HfO2, (100)-oriented film, about 8 Å thick by HSE06@PBE -> EA 2.5 eV
MoS2, neutral Mo vacancy in a sheet, under +1.2% of biaxial strain in its plane, 36-atom cell by HSE06 (remark: doubtful) -> EA 5.5 eV
InGa2P3 in Cmc21, (110) surface, 11.6 Å film by LDA -> EA 4.1 eV
rhombohedral Be3ZnS2Se2(11-20) surface in R3m, #160, 3.6 Å film by WC -> EA 2.8 eV